At the SOGGA level, Mg2SiSe4 (No. 164) shows an energy of formation of -0.85 eV/atom.
According to PET-MAD-S 1.6 (machine-learned potential), HfRuSi (P-62m) has a volume of 15.5 Å³/atom.
At the PET-OMat-S (machine-learned potential) level, NpCuTe2 (No. 14) (remark: doubtful: it relaxed to a cell whose proportions differ from the given one's by over 8%) shows a bulk modulus of 41 GPa.
According to DFT (PBEsol), SrMgCoGa2 (P4/mmm) (spins ferromagnetic) has a lattice constant a of 4.602 Å, a lattice constant c of 4.768 Å, a density of 5.102 g/cm³ and a mean distance to the nearest neighbour of 2.508 Å.